HSE run on GaI5Rb4(1 0 0) surface (I4), 16.9 Å thick (remark: doubtful: it includes the strain energy of another functional's geometry) finished: surface energy = 0.1 J/m2
HISS+SOC run on CdPb5S6(1 0 0) surface (C2/m), 10.1 Å thick (remark: doubtful: it includes the strain energy of another functional's geometry) finished: surface energy = 0.3 J/m2